{"formula": "YMgInSe3", "sg": "Cmcm", "xc": "r2SCAN+rVV10", "electron effective mass for density of states calculations [mₑ]": 1.7, "effective density of states at the conduction band edge at 300 K [cm⁻³]": 5.4e+19, "CB1–CB2 separation [eV]": 0.00, "effective mass of holes [mₑ]": 0.88, "DOS effective mass m*_DOS (holes) [mₑ]": 1.2, "valence-band effective DOS at 300 K [cm⁻³]": 3.3e+19}
{"formula": "tetragonal Ti10CoAs5", "sg": "I422", "xc": "r²SCAN", "n(Ti 3d) per atom summed over filled states": 3.0, "normalized first moment of the occupied Ti 3d projected density of states about EF [eV]": -1.65, "n(Co 3d) per atom summed over filled states": 7.8, "normalized first moment of the occupied Co 3d projected density of states about EF [eV]": -2.29, "n(As 4s) per atom summed over filled states": 1.5, "normalized first moment of the occupied As 4s projected density of states about EF [eV]": -12.11}
{"formula": "tetragonal Hf2Zn2In", "sg": "P4/mbm", "xc": "r²SCAN", "cell volume per atom [Å³/atom]": 18.4}
{"formula": "tetragonal LaZn3Ga", "sg": "I4mm", "xc": "r²SCAN", "enthalpy of formation [eV per atom]": -0.49}
{"formula": "monoclinic C6H11N3O3", "sg": "P2_1", "xc": "r2SCAN+rVV10", "enthalpy of formation [eV per atom]": -0.39}
{"formula": "monoclinic Ag2Mn2Fe(PO4)3", "sg": "C2", "xc": "HSE", "magnitude of the largest Mn magnetic moment within atomic spheres [μ_B]": 4.33, "magnitude of the largest Fe magnetic moment within atomic spheres [μ_B]": 4.05}
{"formula": "tetragonal ScMnCu4Zn2", "sg": "P4/mmm", "xc": "r²SCAN", "minimum copper–zinc bond distance d_min [Å]": 2.55, "minimum manganese–copper bond distance d_min [Å]": 2.55, "minimum scandium–copper bond distance d_min [Å]": 2.66}
{"formula": "Cu5Au", "sg": "Cm", "xc": "r²SCAN", "R(450 nm) [%]": 60, "R(550 nm) [%]": 65, "R(633 nm) [%]": 69, "R(650 nm) [%]": 69}
{"formula": "rhombohedral PdPt4S8", "sg": "R-3m", "xc": "r²SCAN", "average net Bader charge per Pd atom [e]": 0.36, "average net Bader charge per Pt atom [e]": 0.51, "average net Bader charge per S atom [e]": -0.30}
{"formula": "CsTiVBr6", "sg": "C2", "xc": "r2SCAN+U+rVV10", "energy above the convex hull [meV atom⁻¹]": 57, "crystal density [g/cc]": 3.69}
{"formula": "rhombohedral Sc4CoPt2Zn", "sg": "R-3m", "xc": "r²SCAN", "free-carrier plasma frequency [eV]": 3.68, "Fermi velocity vF (rms) [×10⁵ m/s]": 4.90, "resistivity–mean free path product (ρλ) [×10⁻¹⁶ Ω m²]": 18.5, "ħω_p,min [eV]": 3.64, "largest principal value of ωp [eV]": 3.70, "ρ0λ along the best axis [×10⁻¹⁶ Ω m²]": 18.4}
{"formula": "triclinic C14H10BrMnN2O3S", "sg": "P-1", "xc": "r2SCAN+rVV10", "effective mass of electrons [mₑ]": 5.10}